Simulation summary

glassy In2O3, In atom (bonded to 6 O at 2.12 to 2.44 Å), pristine structure from quench run 3 by LAK on r2SCAN geometries (remark: such values missed their lab check, which had only other elements; a learned potential made the glass) → quadrupole coupling constant C_Q of ¹¹⁵In 196 MHz
glassy InGaZnO4, In atom (bonded to 4 O; to 5 O without the defect; 2.44 Å from the defect) at an O vacancy holding one H (charge +1; as H on metal; the missing O was bonded to 3 In and 1 Zn; nearest metals Zn at 1.9 Å, In at 2.0 Å, In at 2.4 Å, In at 2.4 Å and Ga at 3.5 Å) by r²SCAN (remark: such values missed their lab check, which had only other elements; a learned potential made the glass) → quadrupole coupling constant C_Q of ¹¹⁵In 338 MHz, quadrupolar asymmetry parameter η_Q 0.16
In-Ga-Zn oxide (amorphous, 3:1:2 metal atomic ratio), In atom (with a share of the trapped electrons; neighbours O at 2.07, 2.22 and 2.39 Å; nearest metal Zn at 2.75 Å; 1.7 Å from the defect) at an O vacancy (charge 0; the missing O was bonded to 1 In, 2 Ga and 1 Zn; nearest metals In at 1.7 Å, Ga at 2.0 Å, Zn at 2.1 Å, Ga at 2.2 Å and In at 3.7 Å) by HSE06 on r2SCAN geometries (remark: such values missed their lab check, which had only other elements; a learned potential made the glass; it may ionize in a larger cell) → quadrupole coupling constant C_Q of ¹¹⁵In -451 MHz, quadrupolar asymmetry parameter η_Q 0.49
amorphous In-Ga-Zn oxide (In:Ga:Zn = 2:1:1), In atom (bonded to 5 O at 2.04 to 2.45 Å), defect-free, quenched sample 3 by r²SCAN (remark: such values missed their lab check, which had only other elements; a learned potential made the glass; the sign means little, as η is near 1) → quadrupole coupling constant C_Q of ¹¹⁵In -191 MHz, quadrupolar asymmetry parameter η_Q 0.92
In-Ga-Zn oxide (amorphous, 1:3:2 metal atomic ratio), In atom (neighbours O at 2.05, 2.06 and 2.21 Å; H at 1.73 Å; nearest metal Ga at 3.05 Å; 1.73 Å from the defect) at interstitial H (charge -1; as H on metal; nearest metals In at 1.7 Å, Zn at 1.9 Å, Ga at 2.3 Å, Ga at 2.9 Å and In at 3.3 Å) by LAK on r2SCAN geometries (remark: such values missed their lab check, which had only other elements; a learned potential made the glass; usually not the lowest form at this charge) → quadrupole coupling constant C_Q of ¹¹⁵In 377 MHz, quadrupolar asymmetry parameter η_Q 0.86